DFT results

With GGA-PBEsol, we obtain for an ordered substitutional alloy with Sn occupying 1/2 of the Ge sites in Ge (Fd3̄m) (neutral GeSn supercell, space group F4̄3m, (111)[112̄] shear, all other stress components relaxed) a true shear stress at a shear strain of 21% of 3.09 GPa, a true shear stress at a shear strain of 24.5% of 3.00 GPa and a true shear stress at a shear strain of 28% of 2.85 GPa. With scalar-relativistic r²SCAN, we obtain for a free pair of neutral chromium and tellurium atoms (spin-polarized (unrestricted), lowest state found) a 2M_S at R = 0.9 Å of 2, a 2M_S at R = 1 Å of 2, a 2M_S at R = 1.1 Å of 4, a 2M_S at R = 1.2 Å of 4, a 2M_S at R = 1.3 Å of 6 and a 2M_S at R = 1.4 Å of 6.